DFT results

According to r2SCAN on r2SCAN+rVV10 geometries, a surface Hf atom (bonded to 4 O and 3 Cl, and to O of the adsorbate; 1.9 Å below the adsorbate-free surface's top heavy atom) beside intact adsorbed HCOOH on monoclinic HfO₂(1̄11) chlorinated to 2.3 terminal and 6.9 bridging Cl per nm² (adsorbed at a surface density of 0.76 × 10¹⁴ per cm²) has a ground-state Bader charge of Hf of 2.61 e and a final-state Bader charge of Hf, including the core-hole charge of 2.70 e.